Calculated properties

Within LDA, Cd$_3$Se$_2$Te (P-3m1) is found to have a density of states within about 0.4 eV of the Fermi level of 0.268 states/eV per atom.
Within PBEsol, ordered Cu$_2$Si$_{0.5}$Ge$_{0.5}$O$_4$ (I-4m2) is found to have a density of states within about 0.4 eV of the Fermi level of 0.511 states/eV per atom and an energy of mixing from Cu2SiO4 and Cu2GeO4 in the I41/amd structure of 10.35 meV/atom.
Within PBEsol, a neutral vacancy on the silicon sublattice ($\mathrm{V_{Si}}$) in α-ThSi2-type LaSi$_2$ (supercell of 30 atoms) is found to have a density of states within about 0.4 eV of the Fermi level of 0.464 states/eV per atom.
Ba$_2$TiNbS$_6$ (P-3m1) was studied in PBEsol (remark: doubtful: the average over energy may be far from the value at the Fermi level itself, and can even change the other way), where its density of states within about 0.4 eV of the Fermi level equals 0.146 states/eV per atom.
A tin atom occupying a gallium lattice site ($\mathrm{Sn_{Ga}}$) in CaGa (Cmcm) (8.33% Sn doping) was studied in RPBE, where its density of states within about 0.4 eV of the Fermi level equals 0.503 states/eV per atom.
A neutral fluorine interstitial ($\mathrm{F_{i}}$) in NbMoS$_4$ (Pmma) (supercell of 24 atoms) was studied in GFN1-xTB (tight binding), where its density of states within about 0.4 eV of the Fermi level equals 0.599 states/eV per atom.
Within r2SCAN, neutral phosphorus on the iodine site ($\mathrm{P_{I}}$) in Mg$_2$CdPI$_2$Cl (P4/mmm) (supercell of 28 atoms) is found to have a density of states within about 0.4 eV of the Fermi level of 0.253 states/eV per atom.
A bismuth atom occupying a lead lattice site ($\mathrm{Bi_{Pb}}$) in Ag$_5$Pb$_2$O$_6$ (P-31m) (1 out of 4) was studied in r2SCAN+SOC, where its density of states within about 0.4 eV of the Fermi level equals 0.064 states/eV per atom.
Nb$_2$ZrC$_3$ (P-3m1) was studied in PBE, where its density of states within about 0.4 eV of the Fermi level equals 0.317 states/eV per atom.
A neutral vacancy on the tin sublattice ($\mathrm{V_{Sn}}$) in ordered Sn$_{0.25}$Si$_{0.25}$Ge$_{0.5}$ (R3m) (supercell of 28 atoms) was studied in PBEsol, where its density of states within about 0.4 eV of the Fermi level equals 0.246 states/eV per atom.
Within PBEsol, neutral niobium on the tungsten site ($\mathrm{Nb_{W}}$) in NbWSi$_4$ (Cmmm) (supercell of 36 atoms) is found to have a density of states within about 0.4 eV of the Fermi level of 0.266 states/eV per atom.
A tantalum atom occupying a tungsten lattice site ($\mathrm{Ta_{W}}$) (site 2 of 3) in W$_5$Mo (Cmmm) (20% Ta doping) was studied in PBEsol, where its density of states within about 0.4 eV of the Fermi level equals 0.450 states/eV per atom.